DFT (r2SCAN) run on Zr2Ge (I4/mmm, No. 139) finished: 4d-projected electron count per Zr site in the occupied bands = 3.1, occupied Zr 4d band centre relative to EF = -1.68 eV, 4s-projected electron count per Ge site in the occupied bands = 1.3, occupied Ge 4s band centre relative to EF = -8.77 eV, 4p-projected electron count per Ge site in the occupied bands = 3.1, occupied Ge 4p band centre relative to EF = -2.65 eV
r2SCAN+rVV10 run on Rb3Sc2PaS6 (C2/m, No. 12) finished: 4p-projected electron count per Rb site in the occupied bands = 6.0, occupied Rb 4p band centre relative to EF = -12.96 eV, 3d-projected electron count per Sc site in the occupied bands = 1.6, 6d-projected electron count per Pa site in the occupied bands = 2.5, 5f-projected electron count per Pa site in the occupied bands = 1.8, occupied Pa 5f band centre relative to EF = -1.75 eV
DFT (r2SCAN) run on NiRhAl2 (P4/mmm, No. 123) finished: 3d-projected electron count per Ni site in the occupied bands = 9.0, occupied Ni 3d band centre relative to EF = -2.45 eV, 4d-projected electron count per Rh site in the occupied bands = 8.5, occupied Rh 4d band centre relative to EF = -3.46 eV, 3p-projected electron count per Al site in the occupied bands = 2.2, occupied Al 3p band centre relative to EF = -4.64 eV
DFT (r2SCAN) run on CaScZnGa (F-43m) finished: 3d-projected electron count per Sc site in the occupied bands = 1.9, occupied Sc 3d band centre relative to EF = -1.62 eV, 3d-projected electron count per Zn site in the occupied bands = 10, occupied Zn 3d band centre relative to EF = -7.43 eV, 4s-projected electron count per Ga site in the occupied bands = 1.5, occupied Ga 4s band centre relative to EF = -6.22 eV